amorphous SiO$_{2}$ with a methylated surface, used as a model of SiOCH, having 2.8 Si-CH$_{3}$ and 1.4 OH per square nanometer, reaction O-H* + RuCpEt(CO)2 → O-Ru(C5H5)(CO)2* + C2H6 (RuCpEt(CO)2 = dicarbonyl(cyclopentadienyl)(ethyl)ruthenium) at a full inhibitor layer of acetic acid (bound by AcOH + OH* → C2H3O2* + H2O; 0.7 per nm²), 1.45 nm² cell by r²SCAN+rVV10 (remark: one patch of a glass that a learned potential made; the slab may have a lower form) -> H–C distance of the forming or breaking bond in the activated complex 1.23 Å, Ru–O distance of the forming or breaking bond in the activated complex 2.96 Å, O–H distance of the forming or breaking bond in the activated complex 1.56 Å, Ru–C distance of the forming or breaking bond in the activated complex 2.51 Å